DFT results

| crystal | symmetry | system | theory | remark | result |
|---|---|---|---|---|---|
| TaNb4N5 | I4/mmm | - | r2SCAN meta-GGA | - | DOS within ~0.2 eV of E_F 0.459 states/eV per atom |
| SnPbGe2 | P-4m2 | +0.75% uniaxial strain along [100] | DFT (PBEsol) | - | DOS within ~0.2 eV of E_F 0.140 states/eV per atom |
| BAl2Sb3 | P3m1 | - | DFT-LDA | doubtful | DOS within ~0.2 eV of E_F 0.034 states/eV per atom |
| NbWCN | P-6m2 | - | DFT (PBE) | - | DOS within ~0.2 eV of E_F 0.452 states/eV per atom; mean magnitude of the group velocity on the Fermi surface 5.039 10⁵ m/s |
| GaCuLi6 | P-6m2 | - | r2SCAN meta-GGA | - | DOS within ~0.2 eV of E_F 0.351 states/eV per atom |
| NiSe | P4/nmm | - | r2SCAN meta-GGA | - | DOS within ~0.2 eV of E_F 1.288 states/eV per atom; mean magnitude of the group velocity on the Fermi surface 2.930 10⁵ m/s |
| MoTaS4 | P-6m2 | - | revPBE+SOC | - | DOS within ~0.2 eV of E_F 0.370 states/eV per atom |
| GeSe2 | - | 2D slab, isotropic in-plane strain of +1.6% | DFT (PBEsol) | - | DOS within ~0.2 eV of E_F 0.280 states/eV per atom; E(ε) − E(0) 5.514 meV per atom; avg. in-plane σ_2D (tension > 0) 1.451 N/m |